r²SCAN predicts that Sc2In2P3F3 [C2] (+3% uniaxial strain parallel to [010]) has a cell volume per atom of 20.4 A^3/atom.
PET-OMat-S (machine-learned potential) gives Au2In3Sb2 [Fmm2] a cell volume per atom of 24.3 A^3/atom.
PBEsol predicts that CuCo5 [Cmmm] has a cell volume per atom of 10.5 A^3/atom.
PET-OMAD-S+D3(BJ) (machine-learned potential) gives Ga2Al2Se3S [P3m1] (at a pressure of 3 GPa) a cell volume per atom of 21.0 A^3/atom.
PET-OMat-S (machine-learned potential) gives In5BiSe4 [Immm] a cell volume per atom of 27.4 A^3/atom.
HSE06 gives tantalum monophosphide (TaP) [I41md] (+1% uniaxial strain parallel to [001]) a cell volume per atom of 15.7 A^3/atom.
r²SCAN predicts that Sr2MgRhO6 [R-3] has a cell volume per atom of 12.1 A^3/atom.
PBEsol predicts that CoFe3Ni4 [P4/mmm] has a cell volume per atom of 10.7 A^3/atom.
MS1 predicts that LiBaAgHfS4 [P-42c] has a cell volume per atom of 24.8 A^3/atom.
r²SCAN predicts that V3SiO [Cmcm] has a cell volume per atom of 11.3 A^3/atom.
HSE12 predicts that Ru12AlSi3 [P4/mmm] has a cell volume per atom of 13.1 A^3/atom.
vdW-DF2 gives Na2MgCl2Br2 [Cmmm] a cell volume per atom of 26.5 A^3/atom.
PBEsol gives Cs2Rh2NiS4 [Cmme] ((001) biaxial strain, ε = -0.8%) a cell volume per atom of 24.0 A^3/atom.
vdW-DF2 gives MgRuCuZn [Pmmm] (+1.2% biaxial strain in the (001) plane) a cell volume per atom of 15.4 A^3/atom.
PBEsol gives iron palladium (FePd) [R-3m] a cell volume per atom of 13.3 A^3/atom.
PBEsol predicts that Mn3B [Pnma] has a cell volume per atom of 9.2 A^3/atom.